{"formula": "Cs7LiPb8", "sg": "C2/c", "xc": "HSE06", "calculated least direct gap [eV]": 0.75, "calculated band gap with spin-orbit coupling [eV]": 0.77}
{"formula": "KZnGaAs2", "sg": "Pnma", "case": "wavelength: 940, thickness: 600, diameter: 5, bias: 1.2, gap: HSE06, bands: hse06", "xc": "a photodiode's simulation (drift-diffusion, with HSE06's gap and carriers and r2SCAN's spectrum)", "photodiode bandwidth [GHz]": 24.72, "quantum efficiency at 940 nm [%]": 78, "bandwidth-efficiency product [GHz]": 19.27, "saturation current density [A/cm²]": 8458.6}
{"formula": "Mg4P6N12Te", "sg": "I-43m", "xc": "HSE06", "calculated least direct gap [eV]": 6.11}
{"formula": "(0001)-oriented ordered RbNaSnSbBr0.5Cl0.5 surface", "sg": "R3m", "xc": "r2SCAN+rVV10", "remark": "may be polar", "surface energy [J/m2]": 0.42}
{"formula": "CuGa3P2S2", "sg": "Pm", "case": "temperature: 300, grain: 20", "xc": "Boltzmann equation in r2SCAN", "mean lattice thermal conductivity at 300 K by the Boltzmann equation in r2SCAN [W/(m K)]": 12.66, "lattice thermal conductivity in its worst direction at 300 K by the Boltzmann equation in r2SCAN [W/(m K)]": 11.77, "ratio of the best direction's lattice thermal conductivity to the worst's at 300 K by the Boltzmann equation in r2SCAN": 1.18, "mean width of the phonons, as a share of their frequency, at 300 K by the Boltzmann equation in r2SCAN [%]": 1.69, "share of the lattice thermal conductivity that is tunnelling between modes at 300 K by the Boltzmann equation in r2SCAN [%]": 0.86, "mean lattice thermal conductivity in r2SCAN at 300 K in grains of 20 nm [W/(m K)]": 2.84}
{"formula": "Li2PbSiTe4", "sg": "I-42m", "xc": "r2SCAN+rVV10", "density [g/cm³]": 5.45, "energy above competing phases [meV/atom]": 33, "cohesive energy [eV/atom]": 3.22}
{"formula": "LaCo2Ga", "sg": "Pmma", "xc": "r2SCAN", "formation energy [eV/atom]": -0.29}
{"formula": "CdHfN2", "sg": "I-42d", "xc": "HSE06", "calculated least direct gap [eV]": 3.37}